Computed values

| compound | space group | case | theory | shortest Cl–C bond length, q = +1 [Å] | shortest Cl–C bond length, q = 0 [Å] | shortest Cl–C bond length, q = -1 [Å] |
|---|---|---|---|---|---|---|
| C | Fd-3m | interstitial Cl | DD-RSH-CAM | 1.50 | 1.49 | 1.46 |